Computed values

We ran PBEsol on a Mo vacancy in a stack of amorphous Al2O3 between Mo(110) electrodes with 6.2 more O per nm² (4.4 Å inside the electrode from interface 1, at a site bonded to 14 Mo, 8.9×10¹³ per cm²) (remark: one site in one model; only its sign was checked against measurements) and found that its change in the barrier to electrons at the gate electrode (positive when the effective work function goes up) is 0.01 eV.
We ran r²SCAN on HSE06 geometries on a vacancy of O next to a vacancy of O in monoclinic HfO2 in P21/c (charge -3, spin 1/2, on the O site with 4 Hf at a mean 2.20 Å and the O site with 4 Hf at a mean 2.20 Å, about Ci symmetry, nucleus: Hf with 6 O at 2.06 to 2.28 Å, 3.36 Å from the atom with the most spin, mean of 2 alike) and found that its ∫(ρ↑ − ρ↓) dV over the atom's Voronoi cell is 0.071 electrons.
We ran r²SCAN ΔSCF on r²SCAN+rVV10 geometries on an F atom (bonded to C; F-C 1.35 Å; one of 4 alike) of intact adsorbed hexafluorobutadiene on bare Rh(111) (coverage 1.01 per nm²) (remark: not checked against measurements) and found that its F 1s binding energy shift relative to F bonded to C in gas-phase C4F6 (1.31 Å from its heavy neighbor), with the adsorbate-free surface's work function added is -4.28 eV, its initial-state part of the F 1s shift (relative to F bonded to C in gaseous C4F6, 1.31 Å from its heavy neighbour, after adding the adsorbate-free surface's work function) is -1.50 eV and its final-state (screening) part of the F 1s shift (relative to F bonded to C in gaseous C4F6, 1.31 Å from its heavy neighbour, after adding the adsorbate-free surface's work function) is -2.78 eV.
We ran CCSD(T)//ωB97X-D3(BJ) on the gas-phase dissociative electron attachment e⁻ + CoClBr2 → CoBr2 + Cl⁻ (remark: not checked against measurements; some of this molecule's thresholds have a large triples correction) and found that its thermochemical threshold at 0 K is -1.63 eV.
When NbF5 + (CH3)2NNH2 → Nb(CH3N(CH3)NH)F4 + HF (protonolysis, gas phase) is calculated with transition-state theory with Eckart tunneling on PBE0-D3(BJ)//ωB97X-D3(BJ) (remark: the same calculation in ωB97M-V missed its lab check on rates; the pair may be trapped as a complex), the log₁₀[k_∞(100 °C)/(cm³ molec⁻¹ s⁻¹)] is -15.0, the log₁₀[k_∞(200 °C)/(cm³ molec⁻¹ s⁻¹)] is -15.0, the log₁₀[k_∞(300 °C)/(cm³ molec⁻¹ s⁻¹)] is -15.0 and the log₁₀[k_∞(400 °C)/(cm³ molec⁻¹ s⁻¹)] is -15.0.
When MgCp2 adsorbed on Ru(0001), with a quarter layer of O in hcp hollows (2×2) (coverage 0.99 per nm², intact) is calculated with vdW-DF2 (remark: partly dissociated, with a bond stretched by over 18%), the shortest Mg-O bond length between adsorbate and surface is 1.98 Å.
We ran r²SCAN+rVV10 on a free-standing (010) slab of polar orthorhombic (Pca21) Hf0.5Zr0.5O2 with 6 cation layers (polar axis c, Hf and Zr in alternate planes, with 1 × (O replaced by 2 Cl) on each face per 27 Å² cell) (remark: not checked against measurements) and found that its cation interlayer distance d_1,2, counted from the surface and averaged over the two sides of the slab is 2.330 Å, its cation interlayer distance d_2,3, counted from the surface and averaged over the two sides of the slab is 2.698 Å and its cation interlayer distance d_3,4, counted from the surface and averaged over the two sides of the slab is 2.338 Å.
When Al at the coincidence interface of Ru(0001) with β-Si3N4(0001) (one solute atom per 1.58 nm², matched at 25:3 surface cells, rotated by 30°, Si3N4 strained by 2.6% and 2.6%) is calculated with PBEsol (remark: the same calculation in r2SCAN missed its lab check; an idealized interface, with no sites tried inside the Si3N4; includes a transfer of charge that parted faces wouldn't have), the Rice-Wang ΔW_sep per solute, solute retained on the cleaved Si3N4 surface (< 0 embrittling) is 1.55 eV.
We ran PBE0-D3(BJ)//ωB97X-D3(BJ) on ion-pair production in the gas phase (e + MgFCl → MgCl⁺ + F⁻ + e) (remark: not checked against measurements) and found that its thermochemical threshold at 0 K is 10.32 eV.
When the gas-phase reaction AlH2(OSiMe3) → AlH + SiMe3(OH) is calculated with transition-state theory on PBE0-D3(BJ) (remark: not checked against measurements), the log10(k∞/s⁻¹) at 200 °C is -20.0, the log10(k∞/s⁻¹) at 300 °C is -14.2 and the log10(k∞/s⁻¹) at 400 °C is -10.1.
When a single gas-phase pair of neutral Ar and Kr atoms (lowest electronic state found, relative to the separate atoms) is calculated with scalar-relativistic MP2 (remark: the same calculation in r2SCAN missed its lab check on noble gases' repulsion below 80 eV), the interaction energy at a separation of 0.4 Å is 2359.2 eV, the interaction energy at a separation of 0.45 Å is 1719.7 eV, the interaction energy at a separation of 0.5 Å is 1248.4 eV, the interaction energy at a separation of 0.6 Å is 711.2 eV, the interaction energy at a separation of 0.7 Å is 445.3 eV and the interaction energy at a separation of 0.8 Å is 295.5 eV.
We ran r²SCAN + T-matrix and Boltzmann transport on Ta_Si in c-Si (charge +1, Ta relaxed off the site, no free-carrier scattering) (remark: this method missed its lab check on dopants that give free carriers) and found that its critical defect concentration for a 10% drop in κ_L at 300 K is 1.2e+18 cm⁻³ and its critical defect concentration for a 50% drop in κ_L at 300 K is 2.6e+19 cm⁻³.
When bis(ethylcyclopentadienyl)ruthenium adsorbed on a full inhibitor layer of butanethiol (bound by BuSH → C4H9S* + ½ H2; 6.1 per nm²) on bare Cu(111) (1.48 nm² cell, gas at 10 Pa) is calculated with transition-state theory on rev-vdW-DF2//r²SCAN+rVV10 (remark: not checked against measurements; with estimated vibrations), the log10 θ_eq of the intact molecule at 250 °C, neglecting reactions is -11.1.
We ran r²SCAN ΔSCF on a nearest-neighbor N_O–Si_Ga pair in monoclinic Ga2O3 (charge 0, on the O site with 4 Ga at 1.87 to 2.07 Å and the Ga site with 4 O at 1.84 to 1.87 Å, atom: O with 1 Si at 1.67 Å and 2 Ga at 2.04 Å, 1.7 Å from the defect) (remark: such values missed their lab check) and found that its O 1s core-level shift relative to the same site in the perfect crystal is 0.58 eV, its O 1s XPS chemical shift vs. the mean of all oxygen sites in the defect-free crystal is 0.35 eV, its initial-state contribution to the O 1s core-level shift relative to the same site in the perfect crystal is 0.33 eV and its ΔE_B(O 1s) due to final-state effects (vs. the same site in the pristine host) is 0.25 eV.
We ran CCSD(T)//ωB97X-D3(BJ) on gaseous Mo(OMe)3 (name: trimethoxomolybdenum) (remark: not checked against measurements; spin-contaminated) and found that its electron affinity (vertical) is 0.33 eV.
We ran HSE06 on r²SCAN geometries on an O atom (bonded to 2 In and 1 Ga; 3.82 Å from the defect) at interstitial H (charge -1; as a hydroxyl; nearest metals In at 2.5 Å, In at 2.7 Å, In at 2.7 Å, In at 2.7 Å and In at 2.8 Å) in non-crystalline In-Ga oxide of metal composition In:Ga = 3:1 (remark: such values missed their lab check; a learned potential made the glass; it may ionize in a larger cell; metals trap two of the electrons, and in HSE06 such forms are almost never as stable as charge +1) and found that its ¹⁷O QCC (C_Q) is 5.65 MHz.
We ran r²SCAN + T-matrix and Boltzmann transport on Mg_In in wurtzite InN (charge -1, no free-carrier scattering, 1e20 defects/cm³, 300 K, relaxation-time approximation) (remark: this method missed its lab check on dopants that give free carriers; the defect's scattering is probably a little low) and found that its 50% accumulation frequency of the lattice thermal conductivity is 1.7 THz and its phonon mean free path ℓ at which the normalised accumulated κ is 50% is 370 nm.
We ran PBEsol + harmonic transition-state theory on rescaled r²SCAN geometries and vibrations on interstitial O diffusion in NiAl in Pm-3m (under 1 bar of O2, as if the solution stayed dilute and no compound formed) (remark: not checked against measurements; rough, as the barrier is comparable to kT; beyond the dilute limit, so only a formal value) and found that its log₁₀[Φ/(atoms m⁻¹ s⁻¹)] at 100 °C is 24.4, its log₁₀[Φ/(atoms m⁻¹ s⁻¹)] at 400 °C is 21.4 and its log₁₀[Φ/(atoms m⁻¹ s⁻¹)] at 800 °C is 20.0.
When the ligand substitution [Bi(H2O)8]³⁺ + HO2⁻ → [Bi(H2O2)(OH)(H2O)4]²⁺ + 3 H2O in water (ligand, in any protonation state: peroxide) is calculated with ωB97M-V/SMD//B3LYP-D4 with no outer waters (remark: this method missed its lab check; the method's mean absolute error on like measurements is 8.1 log units), the log10 K_assoc at T = 25 °C is 18.1 and the standard free energy of reaction (ΔG°_r, 25 °C) is -103.1 kJ/mol.
We ran r²SCAN on an In atom (bonded to 5 O; to 6 O without the defect; 3.49 Å from the defect) at an O vacancy holding one H (charge +1; as H on metal; the missing O was bonded to 1 In and 3 Zn; nearest metals Zn at 1.9 Å, Zn at 2.3 Å, In at 2.6 Å, Zn at 2.9 Å and Ga at 3.2 Å) in amorphous InGaZnO4 (cooled at 270 K/ps) (remark: such values missed their lab check, which had only other elements; a learned potential made the glass; includes a lasting rearrangement of the glass) and found that its ¹¹⁵In quadrupolar coupling constant C_Q is 353 MHz and its electric field gradient asymmetry parameter is 0.54.
We ran r²SCAN on r²SCAN+rVV10 geometries on a C atom (in a molecule with no bond to the surface; bonded to 3 H and C; one of 2 alike) of intact adsorbed Hf(MeCp)2Me(OMe) on amorphous SiO2 with 4.1 OH per nm² (coverage 0.69 per nm²) (remark: one small patch, and a learned potential made the glass; the surface is metastable, as it has a lower form) and found that its Bader effective charge of carbon in the ground state is -0.08 e, its final-state Bader charge of C, including the core-hole charge is -1.15 e and its ΔN_Bader of the adsorbate (core-hole state minus ground state, overestimates charge transfer) is 0.05.
We ran ωB97M-V//ωB97X-D3(BJ) on gaseous CHClBrI (name: bromochloroiodomethane) and found that its I 5p character of the excess-electron orbital in the fragmented anion is 98 % and its r_rms of the excess-electron orbital (fragmented anion) is 1.6 Å.
We ran ωB97M-V//ωB97X-D3(BJ) on the gas-phase dissociation AlCl(NHtBu)⁻ → AlCl⁻ + NHtBu (remark: not checked against measurements) and found that its dissociation energy D_0 is 3.84 eV.
When the reaction of SiHCl3 with Si2H6 to form SiH3SiCl3 and SiH4 in the gas phase is calculated with r²SCAN-D4//ωB97X-D3(BJ) (remark: not checked against measurements), the enthalpic barrier at 298 K from infinitely separated reactants along the singlet reaction path is 241.3 kJ/mol.
We ran HSE06 on r²SCAN geometries on a Ga atom (bonded to 5 O at 1.81 to 2.30 Å) in non-crystalline In-Ga oxide of metal composition In:Ga = 1:5 (defect-free, quenched sample 1) (remark: such values missed their lab check; a learned potential made the glass) and found that its C_Q(⁷¹Ga) is -27.9 MHz.
We ran HSE06-D3//r²SCAN+rVV10 on SiH3(NMe2) adsorbed on Ge(100)-(2×1), with one OH and one H on each dimer, and every OH on the same side of the row (coverage 0.78 per nm², reacted: SiC2H10NO (with OH from the surface, on Ge)) (remark: not checked against measurements; other products may be lower) and found that its energy of reactive adsorption from the gas phase, negative for exothermic adsorption is -0.95 eV.
When Y-substituted Ga0.75Sc0.25N in the rocksalt structure (Y cation-site fraction 16.7%) (stress-free, one quasi-random Ga28Sc12Y8N48 cell) is calculated with HSE06 on r²SCAN+rVV10 geometries (remark: the same calculation in r2SCAN+rVV10 missed its lab check), the relative energy (wurtzite phase = 0) is 339.3 meV per formula unit.
When the gas-phase abstraction Si(CH3)3(N(CH3)2) + OH → Si(CH3)3(N(CH2)(CH3)) + H2O is calculated with ωB97X-D3(BJ), the R_C–H (reacting bond in reactant 1) is 1.10 Å, the C-H Mayer BO (reacting bond, reactant 1) is 0.96 and the Hirshfeld charge of the reaction-site C atom in the first reactant is -0.07 e.
We ran rev-vdW-DF2//r²SCAN+rVV10 on the reaction O-H* + Hf(OtBu)4 → O-Hf(OtBu)3* + tBuOH (Hf(OtBu)4 = tetrakis(tert-butoxo)hafnium) on Cu2O(100) with 5.6 bridging OH/nm² (model of native copper oxide) (1.43 nm² cell) (remark: r2SCAN+rVV10 missed its lab check on barriers; crowded by its periodic images; includes a rearrangement of the surface) and found that its activation barrier from the adsorbed state is 0.29 eV.
When gaseous AlH(OH)2 (name: hydridodihydroxoaluminium) is calculated with r²SCAN-D4//ωB97X-D3(BJ) (remark: not checked against measurements), the IP_vert is 11.02 eV.
We ran optB88-vdW//rev-vdW-DF2 on CoSi(s) formation via CoH(PF3)4(g) + 1/3 Si3H8(g) → CoSi(s) + 4 PF3(g) + 11/6 H2(g) (remark: this method missed its lab check, putting depositions too far uphill) and found that its reaction energy (electronic) is 0.82 eV, its free energy of reaction, ΔG_r, at 200 °C and a partial pressure of 1 bar for each gas is -2.56 eV, its free energy of reaction, ΔG_r, at 300 °C and a partial pressure of 1 bar for each gas is -3.19 eV and its free energy of reaction, ΔG_r, at 400 °C and a partial pressure of 1 bar for each gas is -3.82 eV.
We ran r²SCAN on Cr_Sc at the (111) APB in Al3Sc in Pm-3m (with a shift of 1/2[1-10]) and found that its Bader charge of Cr at the site nearest the fault plane is 0.04 e, its distance between chromium and its closest atom, for Cr on the site nearest the fault plane is 2.702 Å, its Bader charge on Cr in the bulk-like region far from the fault is 0.21 e, its Cr nearest-neighbour distance far from the fault plane is 2.835 Å and its relaxation volume at a bulk-like site far from the fault plane is -6.5 Å^3.